Calculated properties

3R-MoS2, Sn at the Mo position (Sn_Mo), Δμ_i = 0 for all elements, relative to the elemental phases; rev-vdW-DF2 with HSE06 band edges (remark: not checked against measurements); midgap formation energy: 4.95 eV; lowest-formation-energy charge state at midgap: -1 e
rhombohedral AlF3, Y at the Al position (Y_Al), Δμ_i = 0 for all elements, relative to the elemental phases; HSE06 (remark: a hybrid suits this metal reservoir poorly; not checked against measurements); midgap formation energy: -0.94 eV; lowest-formation-energy charge state at midgap: 0.00 e; formation energy at the VBM for charge state +1: -1.12 eV; formation energy at the VBM for charge state 0: -0.94 eV
Ge, substitutional Ni dopant (Ni_Ge), Δμ_i = 0 for all elements, relative to the elemental phases; HSE06 (remark: an unsure finite-size correction; a hybrid suits this metal reservoir poorly; not checked against measurements); midgap formation energy: 1.27 eV; lowest-formation-energy charge state at midgap: -1 e; formation energy at the VBM for charge state 0: 1.52 eV; formation energy at the VBM for charge state -1: 1.66 eV; formation energy at the VBM for charge state -2: 2.36 eV
CaF2 (Fm-3m, no. 225), N at the F position (N_F), Δμ_i = 0 for all elements, relative to the elemental phases; rev-vdW-DF2 with HSE06 band edges (remark: not checked against measurements); midgap formation energy: 8.81 eV; lowest-formation-energy charge state at midgap: 0.00 e